First-principles data

Ti₆CN₅ [P2/m] (-3% uniaxial strain along [010]) was studied in LDA, where its electronic DOS in a window of about ±0.4 eV centered on the Fermi energy equals 0.381 states/eV per atom.
Within LDA, Al₆Ni₅Pd [C2/m] (+1.5% biaxial strain in the (010) plane, other dimensions held) is found to have an electronic DOS in a window of about ±0.4 eV centered on the Fermi energy of 0.416 states/eV per atom.
SnSSe [P3m1] (on the lattice of MoSSe) was studied in LDA, where its electronic DOS in a window of about ±0.4 eV centered on the Fermi energy equals 0.535 states/eV per atom.
NbTa₃C₂ [Pm] was studied in SCAN, where its electronic DOS in a window of about ±0.4 eV centered on the Fermi energy equals 0.280 states/eV per atom.